According to DFT (r2SCAN), Sb substituting for Ge (site 1 of 2) in CdSnGe2O7 in Imma (1 in 8) has a lattice constant a of 6.764 angstrom, a lattice constant b of 7.104 angstrom, a unit cell dimension c of 9.949 angstrom, a mean dopant–neighbour distance over the 6 closest atoms of 1.994 angstrom and a volume change per atom of 2.822 %.
According to DFT (r2SCAN), Ga_Zn (6-fold site) in Cu₂ZnO₄ in #160 (1 of 4 replaced) has a lattice constant a of 5.861 angstrom, a unit cell dimension c of 14.25 angstrom, a mean dopant–neighbour distance over the 6 closest atoms of 1.979 angstrom and a volume change per atom of -0.298 %.
According to DFT (r2SCAN), ordered MgRh₂Sn₀.₅Ge₀.₅ in #123 has a lattice constant a of 4.338 angstrom and a unit cell dimension c of 6.245 angstrom.
At the DFT (r2SCAN) level, Al_Ga in ordered CaIn₀.₅Ga₀.₅N in #99 (1 of 4 replaced) shows a lattice constant a of 3.607 angstrom, a unit cell dimension c of 7.858 angstrom, a ⟨dNN⟩ at the dopant site of 1.783 angstrom and a volume change per atom of 0.072 %.
According to DFT (r2SCAN), LiSnS2 in R-3m has a lattice constant a of 3.786 angstrom and a unit cell dimension c of 18.80 angstrom.
According to DFT (r2SCAN), Pt_Pd in Nb₂Mn₃Pd in #194 (1 of 6 replaced) has a lattice constant a of 4.767 angstrom, a unit cell dimension c of 8.327 angstrom, a mean dopant–neighbour distance over the 12 closest atoms of 2.685 angstrom and a volume change per atom of 0.095 %.
According to hybrid DFT (HSE06), Ga substituting for In in Ba2In2O5 in C2/m (1 in 8) has a lattice constant a of 11.74 angstrom, a lattice constant b of 4.287 angstrom, a unit cell dimension c of 6.345 angstrom, a mean dopant–neighbour distance over the 5 closest atoms of 1.988 angstrom and a volume change per atom of -1.636 %.
At the r2SCAN+D3(BJ) level, P_Se (site 3 of 4) in Hf₃VS₄Se₄ in #6 (25% P-doped) shows a lattice constant a of 5.870 angstrom, a lattice constant b of 3.577 angstrom, a unit cell dimension c of 12.45 angstrom, a mean dopant–neighbour distance over the 3 closest atoms of 2.419 angstrom and a volume change per atom of -2.559 %.
According to DFT (r2SCAN), PtAu in #129 has a lattice constant a of 2.818 angstrom and a unit cell dimension c of 8.235 angstrom.
According to DFT (r2SCAN), Cu_In (11-fold site) in Ni₂In₃ in #164 (1 of 18 replaced) has a lattice constant a of 4.366 angstrom, a unit cell dimension c of 5.250 angstrom, a mean dopant–neighbour distance over the 11 closest atoms of 2.801 angstrom and a volume change per atom of -1.509 %.
At the DFT (r2SCAN) level, Ta substituting for Nb (8-fold site) in Ti2Nb5Mo in I4/mmm (4% Ta) shows a lattice constant a of 4.604 angstrom, a unit cell dimension c of 13.17 angstrom, a mean dopant–neighbour distance over the 8 closest atoms of 2.805 angstrom and a volume change per atom of 0.084 %.
According to DFT (PBEsol), Co2FeSi in P4/mmm has a lattice constant a of 3.884 angstrom and a unit cell dimension c of 2.839 angstrom.
According to DFT (r2SCAN), Se_O in MgHOF in #62 (1 of 8 replaced) has a lattice constant a of 10.21 angstrom, a lattice constant b of 3.116 angstrom, a unit cell dimension c of 4.926 angstrom, a ⟨dNN⟩ at the dopant site of 1.440 angstrom and a volume change per atom of 10.52 %.
According to DFT (r2SCAN), Li_Cu in La₂Pd₃CuAl₄ in #115 (1 of 4 replaced) has a lattice constant a of 4.423 angstrom, a unit cell dimension c of 10.05 angstrom, a mean dopant–neighbour distance over the 4 closest atoms of 2.693 angstrom and a volume change per atom of 0.650 %.
At the DFT (r2SCAN) level, MgRh6Si4 in P-6m2 shows a lattice constant a of 6.993 angstrom and a unit cell dimension c of 3.642 angstrom.
According to hybrid DFT (HSE06), orthorhombic calcium zirconium oxide in #62 has a lattice constant a of 5.757 angstrom, a lattice constant b of 8.004 angstrom and a unit cell dimension c of 5.575 angstrom. As measured, it has a = 4.02 Å (perovskite, pseudocubic cell, on the paper's own axes).